Computed values

orthorhombic Ca2Pt5Ge3 (calcium platinum germanide) (Ibam, No. 72)
functional: DFT-r2SCAN
ħω_p: 2.82 eV
RMS Fermi velocity: 3.29 ×10⁵ m/s
resistivity–mean free path product (ρλ): 22.5 ×10⁻¹⁶ Ω m²
smallest intraband plasma frequency: 2.62 eV
Drude plasma energy (maximum over directions): 3.03 eV
ρ_0λ along the best axis: 21.6 ×10⁻¹⁶ Ω m²

Sc2Mn4Si3C3 (C2/c)
functional: DFT-r2SCAN
ħω_p: 1.88 eV
RMS Fermi velocity: 2.27 ×10⁵ m/s
resistivity–mean free path product (ρλ): 34.8 ×10⁻¹⁶ Ω m²
smallest intraband plasma frequency: 1.72 eV
Drude plasma energy (maximum over directions): 2.01 eV
ρ_0λ along the best axis: 30.5 ×10⁻¹⁶ Ω m²

cubic Ba4Bi3ZnO12 (barium bismuth zinc oxide) (Im-3m, No. 229)
functional: DFT-r2SCAN
ħω_p: 2.66 eV
RMS Fermi velocity: 8.13 ×10⁵ m/s
resistivity–mean free path product (ρλ): 56.8 ×10⁻¹⁶ Ω m²

orthorhombic Pt2CuZn8 intermetallic (Immm, No. 71)
functional: DFT-r2SCAN
ħω_p: 6.39 eV
RMS Fermi velocity: 9.40 ×10⁵ m/s
resistivity–mean free path product (ρλ): 12.0 ×10⁻¹⁶ Ω m²
smallest intraband plasma frequency: 5.81 eV
Drude plasma energy (maximum over directions): 7.26 eV
ρ_0λ along the best axis: 9.95 ×10⁻¹⁶ Ω m²

cubic CaYMgGa intermetallic (F-43m, No. 216)
functional: DFT-r2SCAN
ħω_p: 3.04 eV
RMS Fermi velocity: 4.73 ×10⁵ m/s
resistivity–mean free path product (ρλ): 26.8 ×10⁻¹⁶ Ω m²

hexagonal V2Cu3Sb4 (vanadium copper antimonide) (P63/mmc, No. 194)
functional: DFT-r2SCAN
ħω_p: 2.39 eV
RMS Fermi velocity: 3.85 ×10⁵ m/s
resistivity–mean free path product (ρλ): 38.2 ×10⁻¹⁶ Ω m²
smallest intraband plasma frequency: 2.36 eV
Drude plasma energy (maximum over directions): 2.45 eV
ρ_0λ along the best axis: 32.1 ×10⁻¹⁶ Ω m²

La2Rh3AuSn4 (P-4m2)
functional: DFT-r2SCAN
ħω_p: 4.12 eV
RMS Fermi velocity: 4.78 ×10⁵ m/s
resistivity–mean free path product (ρλ): 14.5 ×10⁻¹⁶ Ω m²
smallest intraband plasma frequency: 2.87 eV
Drude plasma energy (maximum over directions): 4.62 eV
ρ_0λ along the best axis: 11.6 ×10⁻¹⁶ Ω m²

VFeP (P21/m)
functional: DFT-r2SCAN
ħω_p: 1.19 eV
RMS Fermi velocity: 1.47 ×10⁵ m/s
resistivity–mean free path product (ρλ): 54.7 ×10⁻¹⁶ Ω m²
smallest intraband plasma frequency: 0.69 eV
Drude plasma energy (maximum over directions): 1.51 eV
ρ_0λ along the best axis: 37.1 ×10⁻¹⁶ Ω m²

orthorhombic Zr3Mn4Ge4 (zirconium manganese germanide) (Immm, No. 71)
functional: DFT-r2SCAN
ħω_p: 1.73 eV
RMS Fermi velocity: 1.95 ×10⁵ m/s
resistivity–mean free path product (ρλ): 36.7 ×10⁻¹⁶ Ω m²
smallest intraband plasma frequency: 0.79 eV
Drude plasma energy (maximum over directions): 2.17 eV
ρ_0λ along the best axis: 25.4 ×10⁻¹⁶ Ω m²

RhPd3Sb2 (Ibam)
functional: DFT-r2SCAN
ħω_p: 3.92 eV
RMS Fermi velocity: 5.06 ×10⁵ m/s
resistivity–mean free path product (ρλ): 18.7 ×10⁻¹⁶ Ω m²
smallest intraband plasma frequency: 2.44 eV
Drude plasma energy (maximum over directions): 4.52 eV
ρ_0λ along the best axis: 15.0 ×10⁻¹⁶ Ω m²

monoclinic MgZrZn11 intermetallic (C2/m, No. 12)
functional: DFT-r2SCAN
ħω_p: 4.85 eV
RMS Fermi velocity: 7.46 ×10⁵ m/s
resistivity–mean free path product (ρλ): 17.5 ×10⁻¹⁶ Ω m²
smallest intraband plasma frequency: 4.46 eV
Drude plasma energy (maximum over directions): 5.34 eV
ρ_0λ along the best axis: 14.3 ×10⁻¹⁶ Ω m²

YPdCu (P-6m2)
functional: DFT-r2SCAN
ħω_p: 5.02 eV
RMS Fermi velocity: 5.83 ×10⁵ m/s
resistivity–mean free path product (ρλ): 12.1 ×10⁻¹⁶ Ω m²
smallest intraband plasma frequency: 4.09 eV
Drude plasma energy (maximum over directions): 5.43 eV
ρ_0λ along the best axis: 10.6 ×10⁻¹⁶ Ω m²

hexagonal TiReSi (titanium rhenium silicide) (P-62m, No. 189)
functional: DFT-r2SCAN
ħω_p: 2.31 eV
RMS Fermi velocity: 3.79 ×10⁵ m/s
resistivity–mean free path product (ρλ): 35.7 ×10⁻¹⁶ Ω m²
smallest intraband plasma frequency: 1.74 eV
Drude plasma energy (maximum over directions): 3.15 eV
ρ_0λ along the best axis: 19.6 ×10⁻¹⁶ Ω m²

V4Mn3Rh (P4/mmm)
functional: DFT-r2SCAN
ħω_p: 4.26 eV
RMS Fermi velocity: 3.30 ×10⁵ m/s
resistivity–mean free path product (ρλ): 11.3 ×10⁻¹⁶ Ω m²
smallest intraband plasma frequency: 4.15 eV
Drude plasma energy (maximum over directions): 4.45 eV
ρ_0λ along the best axis: 10.6 ×10⁻¹⁶ Ω m²

monoclinic TiV intermetallic (Pm, No. 6)
functional: DFT-r2SCAN
ħω_p: 1.71 eV
RMS Fermi velocity: 1.40 ×10⁵ m/s
resistivity–mean free path product (ρλ): 26.2 ×10⁻¹⁶ Ω m²
smallest intraband plasma frequency: 1.62 eV
Drude plasma energy (maximum over directions): 1.76 eV
ρ_0λ along the best axis: 24.4 ×10⁻¹⁶ Ω m²

monoclinic NaMn3Br8 (sodium manganese bromide) (C2/m, No. 12)
functional: r²SCAN+U+rVV10
ħω_p: 1.07 eV
RMS Fermi velocity: 1.53 ×10⁵ m/s
resistivity–mean free path product (ρλ): 70.7 ×10⁻¹⁶ Ω m²
smallest intraband plasma frequency: 0.38 eV
Drude plasma energy (maximum over directions): 1.38 eV
ρ_0λ along the best axis: 46.7 ×10⁻¹⁶ Ω m²

W3CrP8 (Cm)
functional: DFT-r2SCAN
ħω_p: 1.34 eV
RMS Fermi velocity: 2.45 ×10⁵ m/s
resistivity–mean free path product (ρλ): 73.1 ×10⁻¹⁶ Ω m²
smallest intraband plasma frequency: 1.11 eV
Drude plasma energy (maximum over directions): 1.66 eV
ρ_0λ along the best axis: 50.9 ×10⁻¹⁶ Ω m²

PaTcSiH2 (Cmcm)
functional: DFT-r2SCAN
ħω_p: 2.23 eV
RMS Fermi velocity: 2.00 ×10⁵ m/s
resistivity–mean free path product (ρλ): 22.4 ×10⁻¹⁶ Ω m²
smallest intraband plasma frequency: 1.84 eV
Drude plasma energy (maximum over directions): 2.47 eV
ρ_0λ along the best axis: 18.3 ×10⁻¹⁶ Ω m²

Sr2MgAg4Al3 (P-4m2)
functional: DFT-r2SCAN
ħω_p: 5.09 eV
RMS Fermi velocity: 6.33 ×10⁵ m/s
resistivity–mean free path product (ρλ): 12.9 ×10⁻¹⁶ Ω m²
smallest intraband plasma frequency: 4.61 eV
Drude plasma energy (maximum over directions): 5.32 eV
ρ_0λ along the best axis: 11.3 ×10⁻¹⁶ Ω m²

monoclinic Mn2Pd8Pt intermetallic (C2/m, No. 12)
functional: DFT-r2SCAN
ħω_p: 3.66 eV
RMS Fermi velocity: 2.76 ×10⁵ m/s
resistivity–mean free path product (ρλ): 12.4 ×10⁻¹⁶ Ω m²
smallest intraband plasma frequency: 3.15 eV
Drude plasma energy (maximum over directions): 3.99 eV
ρ_0λ along the best axis: 10.0 ×10⁻¹⁶ Ω m²

trigonal N2SSc3 (P-3m1, No. 164)
functional: DFT-r2SCAN
ħω_p: 3.84 eV
RMS Fermi velocity: 6.17 ×10⁵ m/s
resistivity–mean free path product (ρλ): 20.8 ×10⁻¹⁶ Ω m²
smallest intraband plasma frequency: 1.75 eV
Drude plasma energy (maximum over directions): 4.54 eV
ρ_0λ along the best axis: 15.0 ×10⁻¹⁶ Ω m²

triclinic LaMgN3 (lanthanum magnesium nitride) (P-1, No. 2)
functional: DFT-r2SCAN
ħω_p: 2.56 eV
RMS Fermi velocity: 4.27 ×10⁵ m/s
resistivity–mean free path product (ρλ): 34.2 ×10⁻¹⁶ Ω m²
smallest intraband plasma frequency: 0.66 eV
Drude plasma energy (maximum over directions): 4.29 eV
ρ_0λ along the best axis: 12.6 ×10⁻¹⁶ Ω m²

trigonal STeTi (P3m1, No. 156)
functional: r²SCAN+rVV10
ħω_p: 1.69 eV
RMS Fermi velocity: 2.71 ×10⁵ m/s
resistivity–mean free path product (ρλ): 53.4 ×10⁻¹⁶ Ω m²
smallest intraband plasma frequency: 0.54 eV
Drude plasma energy (maximum over directions): 2.04 eV
ρ_0λ along the best axis: 38.4 ×10⁻¹⁶ Ω m²

trigonal Mg2NbRh3 intermetallic (P-3m1, No. 164)
functional: DFT-r2SCAN
ħω_p: 2.48 eV
RMS Fermi velocity: 4.46 ×10⁵ m/s
resistivity–mean free path product (ρλ): 38.0 ×10⁻¹⁶ Ω m²
smallest intraband plasma frequency: 2.40 eV
Drude plasma energy (maximum over directions): 2.63 eV
ρ_0λ along the best axis: 33.4 ×10⁻¹⁶ Ω m²

Zr2Al3 (Fdd2)
functional: DFT-r2SCAN
ħω_p: 3.15 eV
RMS Fermi velocity: 3.83 ×10⁵ m/s
resistivity–mean free path product (ρλ): 20.1 ×10⁻¹⁶ Ω m²
smallest intraband plasma frequency: 2.46 eV
Drude plasma energy (maximum over directions): 3.92 eV
ρ_0λ along the best axis: 13.9 ×10⁻¹⁶ Ω m²

monoclinic Ca2AuAl intermetallic (P21/m, No. 11)
functional: DFT-r2SCAN
ħω_p: 3.90 eV
RMS Fermi velocity: 4.77 ×10⁵ m/s
resistivity–mean free path product (ρλ): 17.5 ×10⁻¹⁶ Ω m²
smallest intraband plasma frequency: 2.28 eV
Drude plasma energy (maximum over directions): 5.68 eV
ρ_0λ along the best axis: 9.12 ×10⁻¹⁶ Ω m²

monoclinic Mn2Pd3Ge (manganese palladium germanide) (C2/m, No. 12)
functional: DFT-r2SCAN
ħω_p: 2.64 eV
RMS Fermi velocity: 2.93 ×10⁵ m/s
resistivity–mean free path product (ρλ): 22.4 ×10⁻¹⁶ Ω m²
smallest intraband plasma frequency: 2.09 eV
Drude plasma energy (maximum over directions): 3.00 eV
ρ_0λ along the best axis: 17.5 ×10⁻¹⁶ Ω m²

orthorhombic TiMo intermetallic (Cmmm, No. 65)
functional: DFT-r2SCAN
ħω_p: 4.31 eV
RMS Fermi velocity: 3.22 ×10⁵ m/s
resistivity–mean free path product (ρλ): 9.26 ×10⁻¹⁶ Ω m²
smallest intraband plasma frequency: 2.85 eV
Drude plasma energy (maximum over directions): 4.91 eV
ρ_0λ along the best axis: 7.15 ×10⁻¹⁶ Ω m²

Hf2FeNi (P4/mmm)
functional: DFT-r2SCAN
ħω_p: 4.97 eV
RMS Fermi velocity: 4.70 ×10⁵ m/s
resistivity–mean free path product (ρλ): 9.88 ×10⁻¹⁶ Ω m²
smallest intraband plasma frequency: 4.76 eV
Drude plasma energy (maximum over directions): 5.07 eV
ρ_0λ along the best axis: 9.44 ×10⁻¹⁶ Ω m²

trigonal Ni2SnTe3 (nickel tin telluride) (P-3m1, No. 164)
functional: r²SCAN+rVV10
ħω_p: 3.91 eV
RMS Fermi velocity: 4.62 ×10⁵ m/s
resistivity–mean free path product (ρλ): 16.4 ×10⁻¹⁶ Ω m²
smallest intraband plasma frequency: 3.28 eV
Drude plasma energy (maximum over directions): 4.19 eV
ρ_0λ along the best axis: 14.6 ×10⁻¹⁶ Ω m²

tetragonal W2GaSi3 (tungsten gallium silicide) (P4mm, No. 99)
functional: DFT-r2SCAN
ħω_p: 3.67 eV
RMS Fermi velocity: 4.86 ×10⁵ m/s
resistivity–mean free path product (ρλ): 18.4 ×10⁻¹⁶ Ω m²
smallest intraband plasma frequency: 2.28 eV
Drude plasma energy (maximum over directions): 4.20 eV
ρ_0λ along the best axis: 14.3 ×10⁻¹⁶ Ω m²

tetragonal Sr2SnSb2 (strontium tin antimonide) (P4/mbm, No. 127)
functional: r²SCAN+rVV10
ħω_p: 3.57 eV
RMS Fermi velocity: 5.47 ×10⁵ m/s
resistivity–mean free path product (ρλ): 23.4 ×10⁻¹⁶ Ω m²
smallest intraband plasma frequency: 3.41 eV
Drude plasma energy (maximum over directions): 3.65 eV
ρ_0λ along the best axis: 22.1 ×10⁻¹⁶ Ω m²